{"formula": "C13H21NaO4", "sg": "P1, no. 1", "xc": "r2SCAN+rVV10", "E_above_hull [meV atom⁻¹]": 70, "cohesive energy per atom [eV atom⁻¹]": 4.56, "density [g/cm^3]": 1.29}
{"formula": "K2Hg2(SO3)Cl4", "sg": "P2_1/m, no. 11", "xc": "r²SCAN", "ΔE(VB1–VB2) [eV]": 0.00}
{"formula": "SrTiGe2O7", "sg": "C2, no. 5", "xc": "r2SCAN shifted to the HSE06 gap", "direct absorption onset at α = 1 μm⁻¹ [eV]": 4.94, "calculated energy difference ΔE (absorption onset minus band gap) [eV]": 0.12, "direct absorption onset at α = 10 μm⁻¹ [eV]": 5.07, "α at 589 nm (direct transitions only) [per μm]": 0.00, "photovoltaic efficiency limit of a 0.5 μm film from direct optical transitions [%]": 0.0}
{"formula": "NiGeS3", "sg": "C2/m, no. 12", "xc": "r2SCAN+rVV10 shifted to the HSE06 gap", "n(589 nm) at 6° from the a axis": 2.59, "refractive index n for 589 nm light polarised almost normal to the a–b plane": 2.77, "b-axis refractive index at 589 nm": 2.95}